## gas-phase reaction Mo(NMe2)5 → Mo(NMe2)4 + NMe2
PBE0-D3(BJ) results
Mo-N distance to the leaving ligand in the reactant: 2.013 Å
total Wiberg-Mayer bond order to the leaving ligand: 0.86
relaxed force constant of the bond that breaks: 257 N/m
Bader charge on the leaving ligand in the reactant: -0.47 e
electronic dissociation energy to unrelaxed fragments: 308 kJ/mol